First-principles data

Formula; Symmetry; Case; Theory; Remark; Result
CoCu; R-3m; -; PET-OMat-S (machine-learned potential); -; lowest optical phonon at the zone centre (negative if imaginary) 126.6 cm⁻¹
InAlNSb; P3m1; (11-20) slab, thickness t = 3.9 Å; r2SCAN meta-GGA; -; ionization energy 5.33 eV
cotunnite-type CaH2; Pnma; -; DFT (PBE); -; "calculated widest gap near the Fermi level 3.017 eV; calculated gap between filled and empty levels 3.017 eV"
β-WP₂; -; (010) slab, thickness t = 16.8 Å; rev-vdW-DF2; -; density of states within about 0.2 eV of the Fermi level 0.332 states/eV per atom
SrCaPBr; -; (110)-oriented film, slab thickness of about 9 Å, indexed in the ordered cell, Ca atoms nearest the surface replaced with Zn; DFT (PBE); -; density of states within about 0.2 eV of the Fermi level 0.507 states/eV per atom
CuO; P42/mmc; (101) surface, 10.1 Å film; DFT-LDA; doubtful: it includes the strain energy of another functional's geometry; surface energy 0.93 J/m2
ε-InSe; P-6m2; 2D sheet, 2-layer slab; optB88-vdW; -; cleavage energy 0.32 J/m2
cubic NiP₂; Pa-3; (001) slab, thickness t = 8.1 Å; WC; doubtful: it includes the strain energy of another functional's geometry; surface energy 1.41 J/m2
tetragonal MoGe₂; -; (101) slab, thickness t = 9.3 Å; DFT (PBE); -; "mean distance to the nearest neighbour 2.654 Å; distance between the film's outermost nuclei 8.136 Å; shortest distance between two atoms 2.630 Å"
TaNbRu6; P4/mmm; -; r2SCAN meta-GGA; -; "lattice constant a 3.875 Å; lattice constant c 7.757 Å"
YScInN₃; Imm2; -; rVV10; -; mean electron effective mass 0.41 m_e
Ga₂Al₂N₃As; P3m1; -; DFT (PBE); -; "lattice constant a 3.304 Å; lattice constant c 11.47 Å"
Ca₂Cu₆P₅; I4/mmm; Te_{P} (site 1 of 3), x_Te = 10%; r2SCAN meta-GGA; -; density of states within about 0.4 eV of the Fermi level 0.312 states/eV per atom
Cu2WP2Cl2; -; Ta substituting for W in a sheet, 1 in 4; HSE06 hybrid DFT; doubtful; ionization energy 5.00 eV
Au; Fm-3m; -; r2SCAN meta-GGA; -; "density of states within about 0.2 eV of the Fermi level 0.263 states/eV per atom; mean Fermi velocity 14.47 10⁵ m/s"
ZrTiSnSiO₈; I-4m2; -; SevenNet-0 (machine-learned potential); -; formation energy -2.48 eV/atom
InAlPSb; P3m1; -; r2SCAN meta-GGA; -; density of states within about 0.4 eV of the Fermi level 0.061 states/eV per atom
SrGaAl₂Si; P-3m1; Au_{Ga}, 1/8 substitution; DFT (PBEsol); doubtful: it includes the strain energy of another functional's geometry; substitution energy -0.69 eV
Fe₂CoNi₂; Imm2; -; DFT (PBE); -; calculated band gap 0.00 eV
MnAs; Pnma; (100) slab, thickness t = 8.1 Å; DFT (PBEsol); -; net magnetic moment 1.33 μB/atom
rocksalt PbSe; -; (001) slab, thickness t = 12.2 Å; DFT (PBEsol); -; "mean distance to the nearest neighbour 2.867 Å; distance between the film's outermost nuclei 9.052 Å; shortest distance between two atoms 2.853 Å"
GeHfO₄; P6₃mc; -; r2SCAN meta-GGA; -; "lattice constant a 5.982 Å; lattice constant c 9.750 Å"
In₃AlAsSb₃; R3m; -; DFT (PBEsol); -; density of states within about 0.4 eV of the Fermi level 0.503 states/eV per atom
Sc3In2N5; C2/m; -; DFT (PBEsol); -; volume 11.7 Å³/atom